DFT results

We ran r²SCAN+rVV10 on acetic acid adsorbed on bare AlN(10-10) (coverage 1.08 per nm², intact) (remark: at best metastable, as a reacted form is lower in r2SCAN+rVV10) and found that its d_min(O_ads-Al_surf) is 1.76 Å, its d_min(C_ads-N_surf) is 1.53 Å, its minimum H-bond length, adsorbate O-H···N (H···acceptor distance) is 1.86 Å, its largest Δr(C–O) upon adsorption is 0.209 Å, its largest change in carbon-carbon bond length on adsorption is 0.021 Å and its largest Δr(O–H) upon adsorption is 0.018 Å.